Simulation summary

* POCl3 adsorbed on the α-cristobalite SiO2 (101) surface (4.9 single silanols nm⁻²), coverage 0.61 per nm², intact: ωB97M-V//r²SCAN+rVV10 (remark: the same calculation in r2SCAN+rVV10 missed its lab check) adsorption energy (negative if bound) -0.71 eV